Calculated properties

compound	space group	case	functional	remark	energy of formation [eV]
Ga6Fe6Y	Immm	Y_Fe[0] center (site 2 of 2), 26-atom supercell, elemental reference states	GGA-PBEsol	-	2.63
Zn2CdBeS4	R3m	Cd_Zn[0] center (site 2 of 2), 32-atom supercell, elemental reference states	HSE	doubtful: it includes the strain energy of another functional's geometry	0.73
TlRbS	R3m	Tl_Rb[0] center, 36-atom supercell, elemental reference states	GGA-PBEsol	-	1.21
ordered In0.75Al0.25N	Pmn21	V_N[0] center (site 2 of 4), 32-atom supercell, elemental reference states	HSE	doubtful: it includes the strain energy of another functional's geometry	2.67
B2NP	R3m	neutral B vacancy (site 4 of 4), 32-atom cell, from the pure elements	r²SCAN	-	2.83
Na2Ga2GeS6	Fdd2	neutral Na interstitial, 44-atom cell, from the pure elements	BEEF-vdW	doubtful: it includes the strain energy of another functional's geometry	-0.02
PbSr2Ge2	Cmmm	O_i[0] center, 30-atom supercell, elemental reference states	vdW-DF2	doubtful: it includes the strain energy of another functional's geometry	-3.80
Cu2ZnSnS4	P-42c	neutral Sn vacancy, 32-atom cell, from the pure elements	PBEsol+D3(BJ)	doubtful: it includes the strain energy of another functional's geometry	4.12
Al2ZnCu4Ti	P4/mmm	V_Al[0] center (next to 8 Cu and 4 Ti), 32-atom supercell, elemental reference states	GGA-PBEsol	-	2.83
CrTi4CN4	C2/m	C_N[0] center (next to 2 Cr and 4 Ti), 30-atom supercell, elemental reference states	BEEF-vdW	not the ground state; doubtful: it includes the strain energy of another functional's geometry	1.29
willemite-type Zn2GeO4	-	V_O[0] center (site 3 of 4), 42-atom supercell, elemental reference states	r²SCAN	-	4.04
ZrSHBr	-	V_Zr[0] center in a sheet, 48-atom supercell, elemental reference states	GGA-PBEsol	-	5.88
Ga7P6Sb	R3m	neutral Sb-on-Ga antisite (site 4 of 7), 42-atom cell, from the pure elements	GGA-PBEsol	-	2.75
Au12Ba	C2/m	V_Au[0] center (site 4 of 6), 26-atom simulation cell, Au-rich chemical potentials	r²SCAN	doubtful: it includes the strain energy of another functional's geometry	0.05
SnPd4Sc2Mg	R-3m	Sc_Pd[0] center (next to 3 Mg, 6 Pd, 4 Sc and 1 Sn), 32-atom supercell, elemental reference states	HSE	doubtful: it includes the strain energy of another functional's geometry	2.19
PdIrCs2O6	P-3m1	H_i[0] center, 30-atom supercell, elemental reference states	LDA	not the ground state; doubtful: it includes the strain energy of another functional's geometry	-1.27
ZrNb5N6	R32	neutral Zr vacancy, 48-atom cell, from the pure elements	HSE	doubtful: it includes the strain energy of another functional's geometry	3.71
ordered Zr3In0.75Ga0.25	P4/mmm	Zr_In[0] center (site 1 of 2), 32-atom supercell, elemental reference states	r²SCAN	-	1.84
ordered Sn3SbTe0.5Se1.5	P-1	Sb_i[0] center, 36-atom supercell, elemental reference states	PET-OMat-S (machine-learned potential)	-	1.08
Sr2MgZnBi4	C2	neutral Zn-on-Mg antisite, 32-atom cell, from the pure elements	GGA-PBEsol	-	0.76
ordered In2.5Ga0.5S4	I-4	V_In[0] center (6-fold site), 28-atom supercell, elemental reference states	GGA-PBEsol	-	-0.04
AlRuTi6C4	P-6m2	V_Ti[0] center (site 3 of 3), 48-atom supercell, elemental reference states	r²SCAN	-	7.75
Li3TaO4	C2/m	neutral O vacancy (next to 5 Li and 1 Ta), 48-atom cell, from the pure elements	mBEEF	doubtful: it includes the strain energy of another functional's geometry	5.94
CdZn6O7	Imm2	neutral O vacancy (site 4 of 4), 28-atom cell, from the pure elements	HSE	-	2.79
CaF2	Pnma	N_i[0] center, 48-atom simulation cell, Ca-rich chemical potentials	GGA-PBEsol	-	6.59
Mn2FeS4	Cm	V_Fe[0] center, 28-atom supercell, elemental reference states	LDA	doubtful: it includes the strain energy of another functional's geometry	1.82
FeMnBaAs2	I-4m2	V_As[0] center, 25-atom supercell, elemental reference states	SevenNet-0 (machine-learned potential)	-	2.77
Ga3La	P63/mmc	La_Ga[0] center, 24-atom simulation cell, Ga-rich chemical potentials	HSE	doubtful: it includes the strain energy of another functional's geometry	4.37
Mo5V5Nb2	C2/m	Va_V[0] center (next to 6 Mo, 4 Nb and 4 V), 36-atom supercell, elemental reference states	GGA-PBEsol	-	4.00
Ga4N2AsSb	P-4m2	Ga_Sb[0] center, 32-atom supercell, elemental reference states	GGA-PBEsol	doubtful	-0.62
RuOsSe4	P2/m	neutral Os vacancy, 24-atom cell, from the pure elements	r²SCAN	-	1.51
BaPd6Sb4	P-6m2	neutral Sb-on-Pd antisite (6-fold site), 33-atom cell, from the pure elements	GGA-PBEsol	-	1.42